With r2SCAN, we obtain for monoclinic Al$_{2}$In$_{5}$Zr$_{4}$ (space group P2/m, monoclinic) a ⟨q$_{Bader}$⟩(Zr) of 1.02 e, a ⟨q$_{Bader}$⟩(In) of -0.62 e and a ⟨q$_{Bader}$⟩(Al) of -0.49 e.
Calculations on L12 CrPt3 (space group Pm-3m) with r2SCAN yield a nearest-neighbour bond length d(Cr–Pt) of 2.76 Å.
With r2SCAN, we obtain for monoclinic InAg$_{4}$Mg (space group C2/m, monoclinic) a ⟨q$_{Bader}$⟩(Mg) of 1.57 e, a ⟨q$_{Bader}$⟩(Ag) of -0.45 e and a ⟨q$_{Bader}$⟩(In) of 0.24 e.
With r2SCAN, we obtain for orthorhombic Sc$_{4}$YLa (space group Cmcm, orthorhombic) a first-neighbor distance r(Sc–Sc) of 3.13 Å and a nearest-neighbour bond length d(La–Y) of 3.29 Å.
Calculations on orthorhombic SnTi$_{3}$O$_{8}$ (space group Immm, orthorhombic) with r2SCAN yield a shear modulus of 110 GPa, a modulus of elasticity of 285 GPa, a Poisson ratio (ν) of 0.29, a crystallographic density D$_{x}$ of 4.98 g cm⁻³, a hydrostatic bulk modulus of 224 GPa and an elastic anisotropy (universal index) of 1.7.
With r2SCAN, we obtain for monoclinic CrCuKSe$_{3}$ (space group P2$_{1}$/m, monoclinic) a Cu quadrupolar coupling constant C$_{Q}$ (absolute value) of 19.4 MHz, a highest pure quadrupole resonance frequency of copper of 10.6 MHz, an EFG tensor eigenvalue V$_{zz}$ for Cr of 1.24 ×10²¹ V/m², a (V$_{xx}$ − V$_{yy}$)/V$_{zz}$ at the Cr site of 0.23, a Cr quadrupolar coupling constant C$_{Q}$ (absolute value) of 4.49 MHz and a highest pure quadrupole resonance frequency of chromium of 2.26 MHz.
With r2SCAN, we obtain for orthorhombic ZnPt$_{2}$Ti$_{3}$ (space group Pmma, orthorhombic) a ⟨q$_{Bader}$⟩(Ti) of 1.31 e, a ⟨q$_{Bader}$⟩(Pt) of -1.66 e and a ⟨q$_{Bader}$⟩(Zn) of -0.59 e.
Calculations on monoclinic Np$_{4}$Sc$_{4}$O$_{11}$ (space group Pm, monoclinic) with r2SCAN yield a conduction-band effective mass at 15° from [10$\bar{1}$] of 0.67 m0, a conduction-band effective mass at 13° from [101] of 2.8 m0 and an electron mass parallel to the b-axis of 14 m0.